DFT results

Pb3Sc2O6 (space group I4/mmm, No. 139) was studied in hybrid DFT (HSE06), where its calculated direct gap Eg,dir equals 2.209 eV.
Within HSE12s, V2GaC (space group R-3m, No. 166) is found to have an atomic volume of 11.6 Å³ per atom.
SnReS2Se2 (space group C2/m, No. 12) was studied in DFT (LDA) (remark: doubtful: it includes the strain energy of another functional's geometry), where its ΔEf equals -0.25 eV atom⁻¹.
Within r²SCAN+D3(BJ), C2H6Mg (space group P21/c, No. 14) is found to have a ρ_calc of 1.212 g/cc, an average nearest-neighbor distance of 1.211 Å, an a-axis lattice constant of 3.826 Å, a unit-cell edge length b of 6.240 Å, a β (conventional cell) of 120.6 ° and a ⟨d⟩ from the Mg site to its 2 NNs of 2.150 Å.
Cs2RuCl5Br (space group I4mm, No. 107) was studied in DFT (r2SCAN), where its atomic volume equals 30.9 Å³ per atom.
Na3CrH6 (space group C2/m) (-1% biaxial strain in the (001) plane) was studied in hybrid DFT (HSE06), where its largest atomic spin magnetic moment equals 2.985 μ_B, its median optical transition energy E_med equals 7.820 eV, its total energy per atom referenced to zero strain equals 0.541 meV per atom and its average in-plane normal stress (+ tensile, − compressive) equals -0.664 GPa.
C4H10Te (space group P1) was studied in HSE06+BSE, where its binding energy Eb of the lowest-energy direct exciton equals 1.018 eV.
Within DFT (r2SCAN), Ba2InGaO5 (space group Cm) (-0.5% biaxial strain in the (001) plane) is found to have an a-axis lattice constant of 11.31 Å, a unit-cell edge length b of 4.208 Å, a lattice parameter c of 6.325 Å, a ρ_calc of 6.177 g/cc, an average nearest-neighbor distance of 2.099 Å and a shortest center-to-vertex distance in the Ga coordination polyhedron of 1.832 Å.
Within PET-OMAD-S (machine-learned potential), Ta2Sn2S6TeSe (space group Cm) is found to have a ΔEf of -0.63 eV atom⁻¹.
Within DFT (r2SCAN), Co2NiAl5 (space group I4mm, No. 107) (+2.4% uniaxial strain along [100]) is found to have a DOS within ~0.2 eV of EF of 0.450 states/eV per atom, a total energy per atom referenced to zero strain of 2.197 meV per atom and a uniaxial stress σ (positive in tension) of 3.056 GPa.
Within DFT (LDA), Ir2SnB2 (space group I4/mmm, No. 139) is found to have a DOS within ~0.2 eV of EF of 0.315 states/eV per atom.
LaSO (space group Cmce, No. 64) was studied in vdW-DF3-opt2, where its calculated direct gap Eg,dir equals 1.981 eV.
NaCdI3 (space group R-3, No. 148) was studied in hybrid DFT (HSE06), where its conduction-band effective mass equals 0.28 m₀.
Within PET-OMAD-S (machine-learned potential), ScCu2Zn (space group P4/mmm, No. 123) (P4/mmm order with 33% unlike pairs) is found to have an E − E(Fm-3m ordering) of 89.88 meV per atom.
Ca5Ir3S12 (space group P-62m, No. 189) was studied in optB88-vdW, where its calculated bandgap energy equals 0.00 eV.
C10H18Br2N4Se2Sn (space group P-1) was studied in HSE06+D3(BJ) (remark: doubtful), where its hole conductivity effective mass (directional harmonic mean) equals 2.922 m₀.